[DFT (r2SCAN)] substitutional silicon on an tantalum site in a-Ir45Ta55, averaged over sites (remark: not checked against measurements; a learned potential made the glass; only 2 sites gave a value; sites were chosen for an easy hop of the host's atom): impurity–vacancy binding energy with a neighboring V_Ta (positive values mean attraction) = -0.71 eV, migration barrier into a neighboring Ta vacancy = 0.61 eV
[DFT (r2SCAN)] substitutional gallium on an tantalum site in a-Ta50Si20N30, averaged over sites (remark: not checked against measurements; a learned potential made the glass; sites were chosen for an easy hop of the host's atom): impurity–vacancy binding energy with a neighboring V_Ta (positive values mean attraction) = 0.18 eV
[RPBE on r2SCAN geometries] substitutional titanium on an tantalum site in a-Ni50Ta50, averaged over sites (remark: not checked against measurements; a learned potential made the glass; only 2 sites gave a value; sites were chosen for an easy hop of the host's atom): impurity–vacancy binding energy with a neighboring V_Ta (positive values mean attraction) = 0.10 eV, migration barrier into a neighboring Ta vacancy = 0.12 eV
[DFT (r2SCAN)] substitutional gold on an tantalum site in a-Ta39Al14N47, averaged over sites (remark: not checked against measurements; a learned potential made the glass; some hops differ from the host atom's; some hops don't start from their lowest state; sites were chosen for an easy hop of the host's atom): impurity–vacancy binding energy with a neighboring V_Ta (positive values mean attraction) = -0.41 eV, difference in vacancy-mediated diffusion activation energy from Ta self-diffusion, taken as barrier difference less vacancy binding energy = -0.62 eV
[RPBE on r2SCAN geometries] substitutional potassium on an tantalum site in a-Ta40W35Si25, averaged over sites (remark: not checked against measurements; a learned potential made the glass; only 1 site gave a value; sites were chosen for an easy hop of the host's atom): impurity–vacancy binding energy with a neighboring V_Ta (positive values mean attraction) = 1.67 eV
[RPBE on r2SCAN geometries] substitutional zinc on an tantalum site in a-Ta4N, averaged over sites (remark: not checked against measurements; a learned potential made the glass; sites were chosen for an easy hop of the host's atom): impurity–vacancy binding energy with a neighboring V_Ta (positive values mean attraction) = 0.03 eV, migration barrier into a neighboring Ta vacancy = 0.38 eV, difference in vacancy-mediated diffusion activation energy from Ta self-diffusion, taken as barrier difference less vacancy binding energy = -0.46 eV
[RPBE on r2SCAN geometries] substitutional potassium on an tantalum site in a-Ru37Ta37N26, averaged over sites (remark: not checked against measurements; a learned potential made the glass; some hops differ from the host atom's; only 2 sites gave a value; sites were chosen for an easy hop of the host's atom): impurity–vacancy binding energy with a neighboring V_Ta (positive values mean attraction) = 0.16 eV